Simulation summary

BaHf4S8 (R-3m); r2SCAN; density of states within about 0.4 eV of the Fermi level 0.334 states/eV per atom
LiLa₂FeO₆ (R-3, #148), Si-for-Li substitution, substituted fraction x = 1/4; r2SCAN (remark: not the ground state); lattice constant a 5.468 Å; lattice constant c 13.15 Å; mean distance from the doped site to its 6 nearest neighbours 1.796 Å; change in volume per atom 1.221 %
Ga₅As₂Sb₃(100) surface (I-4m2, #119), 4.2 Å slab; HSEsol; ionization energy 5.15 eV
HfSe₃ (hafnium triselenide) (P2₁/m, #11), Ru-for-Hf substitution, substituted fraction x = 1/8; rVV10; density of states within about 0.4 eV of the Fermi level 0.234 states/eV per atom